Within HSE06, CaAl2Si2-type BaMg2As2 in P-3m1 is found to have a calculated least direct gap of 2.22 eV and a calculated band gap with spin-orbit coupling of 1.56 eV.

Within HSE06, cubic perovskite AgMgF3 is found to have a calculated least direct gap of 4.95 eV.